Computed values

H-decorated C_Si near the interface of SiO2 on 4H-SiC(11-20), Δz = 0.9 Å into 4H-SiC from interface 1 by TASK (remark: one site in one model; shallow levels aren't counted) -> stable charge state q at E_F = E_V (4H-SiC) 1 e, defect charge state with the Fermi level at the conduction band edge of 4H-SiC -1 e